Calculated properties

[CCSD(T)//ωB97X-D3(BJ)] gas-phase dissociative ionization e⁻ + ReO3Me → ReO3 + CH3⁺ + 2 e⁻ (remark: not checked against measurements): E_th (thermochemical, 0 K) = 13.23 eV